{"formula": "ordered ScVGe0.5Si0.5", "sg": "P4mm", "case": "neutral Sc on the vanadium site, 24 atoms/cell", "xc": "r²SCAN", "remark": "doubtful: the cells may be in different spin or electronic states, so their differences needn't come from the stated change", "average DOS within approximately ±0.4 eV of the Fermi level [states/eV per atom]": 0.592, "spin polarisation in the vicinity of the Fermi level [%]": 10.71, "net spin magnetization integrated over the cell [Bohr magnetons]": 5.246, "maximum local spin moment [Bohr magnetons]": 1.187}
{"formula": "Au6 Mg1 Zn5(001) slab", "sg": "Immm", "case": "d_slab = 19.7 Å", "xc": "PBEsol", "calculated band-gap energy [eV]": 0.00}
{"formula": "In3GaAl2As6", "sg": "Pm", "case": "Zn substituting for Al (site 2 of 2), 1 in 4", "xc": "PBEsol", "ΔE_sub [eV]": 0.99}
{"formula": "Au1 In1 Ni4", "sg": "F-43m", "case": "neutral Ni vacancy, 24 atoms/cell", "xc": "PBEsol", "average DOS within approximately ±0.4 eV of the Fermi level [states/eV per atom]": 1.068, "maximum local spin moment [Bohr magnetons]": 0.227}
{"formula": "Ga2 Mn1 Zn1", "sg": "P4/mmm", "case": "Hg dopant on a Zn site, substituted fraction x = 1/8", "xc": "r2SCAN+rVV10", "average DOS within approximately ±0.4 eV of the Fermi level [states/eV per atom]": 0.246, "net spin magnetization integrated over the cell [Bohr magnetons]": 0.000, "maximum local spin moment [Bohr magnetons]": 3.720}
{"formula": "LaSc2Zn", "sg": "P4/mmm", "case": "neutral La vacancy, 32-atom cell", "xc": "PBEsol", "average DOS within approximately ±0.4 eV of the Fermi level [states/eV per atom]": 1.263}
{"formula": "Mg1 O3 V1", "sg": "Cmcm", "case": "Sb dopant on a Mg site, 25% Sb doping", "xc": "SCAN+rVV10", "net spin magnetization integrated over the cell [Bohr magnetons]": 5, "maximum local spin moment [Bohr magnetons]": 1.732}
{"formula": "Al3AsP2", "sg": "Cc", "xc": "r²SCAN", "remark": "doubtful: it includes the strain energy of another functional's geometry", "ΔE_mix vs. F-43m AlAs and F-43m AlP [meV/atom]": 3.503}
{"formula": "C1 N4 Si2", "sg": "Pc", "case": "Cr dopant on a Si site, substituted fraction x = 1/8", "xc": "HSE06", "remark": "doubtful: two programs disagree under PBEsol", "maximum local spin moment [Bohr magnetons]": 1.917}
{"formula": "Au8 Ga2 Sc1", "sg": "C2/m", "xc": "PBEsol", "V/N [Å3/atom]": 17.0}
{"formula": "Cr3 N1 Pd1", "sg": "Pm-3m", "case": "O dopant on a N site, 12.5% O doping", "xc": "HISS", "remark": "not the ground state; doubtful", "average DOS within approximately ±0.4 eV of the Fermi level [states/eV per atom]": 0.292}
{"formula": "Ge8S3Se5", "sg": "P1", "case": "neutral S-on-Se antisite (site 3 of 4), 32-atom cell", "xc": "GW (G₀W₀@r2SCAN)", "calculated max. energy gap near EF [eV]": 1.542, "calculated occupied-unoccupied gap [eV]": 1.542}
{"formula": "ordered TiPdNiIn0.5Al0.5", "sg": "P-4m2", "case": "neutral Pd vacancy, 32-atom cell, chemical potentials of the pure elements", "xc": "PET-OMat-S (machine-learned potential)", "energy of formation [eV]": 1.45}
{"formula": "BaSrPt", "sg": "F-43m", "case": "(110) surface, 21.0 Å film", "xc": "LDA", "remark": "doubtful: it includes the strain energy of another functional's geometry", "specific surface energy [J/m^2]": 0.54}
{"formula": "Fe1 Ru1 Si2 Y2", "sg": "P-4m2", "xc": "LDA", "average DOS within approximately ±0.4 eV of the Fermi level [states/eV per atom]": 0.807}
{"formula": "C54 TiSi2", "sg": "Fddd", "xc": "PBEsol", "average DOS within approximately ±0.2 eV of the Fermi level [states/eV per atom]": 0.366}
{"formula": "Hf2Co2Au", "sg": "P4/mbm", "case": "(100) surface, 3.5 Å film", "xc": "HSE03", "remark": "doubtful: it includes the strain energy of another functional's geometry", "specific surface energy [J/m^2]": 1.37}
{"formula": "Ag1 Cu2", "sg": "C2/m", "case": "neutral Cu on the Ag site (12-fold site), 36-atom cell, Ag-rich growth conditions", "xc": "r2SCAN+SOC", "remark": "doubtful: it includes the strain energy of another functional's geometry", "energy of formation [eV]": 0.31}
{"formula": "Ni5 Ti3(110) slab", "sg": "P4/mmm", "case": "d_slab = 6.5 Å", "xc": "SevenNet-l3i5 (machine-learned potential)", "specific surface energy [J/m^2]": 1.44}
{"formula": "Ag1 F6 K1 Ru1", "sg": "P312", "case": "neutral native Ag interstitial, 27 atoms/cell", "xc": "r2SCAN+D3(BJ)", "net spin magnetization integrated over the cell [Bohr magnetons]": 5, "maximum local spin moment [Bohr magnetons]": 1.134}
{"formula": "beta-Al2TiO5", "case": "Ru dopant on a Ti site, 16.7% Ru doping", "xc": "LDA", "remark": "doubtful", "calculated max. energy gap near EF [eV]": 0.963}
{"formula": "Mo2 Si1", "sg": "I4/mcm", "case": "neutral Si vacancy, 24-atom cell, Si-rich growth conditions", "xc": "HSE06", "remark": "doubtful: it includes the strain energy of another functional's geometry", "energy of formation [eV]": 2.89}
{"formula": "Nb1 P1 Ru1(001) slab", "sg": "Pnma", "case": "d_slab = 10.7 Å", "xc": "r2SCAN+D3(BJ)-ATM", "average DOS within approximately ±0.2 eV of the Fermi level [states/eV per atom]": 0.562}
{"formula": "ordered In0.25Al0.75P0.25As0.75", "sg": "P3m1", "case": "neutral As vacancy (site 4 of 6), 48-atom cell, chemical potentials of the pure elements", "xc": "PBEsol", "energy of formation [eV]": 3.79}